DFT results

crystal	case	method	Bader charge of Pb [e]	shortest Pb-S distance [Å]	shortest Pb-Hf distance [Å]
one Pb atom on a free-standing octahedral (1T) HfS2 monolayer missing one S atom from its upper face	adsorbed from below	r2SCAN+rVV10	0.79	2.70	3.10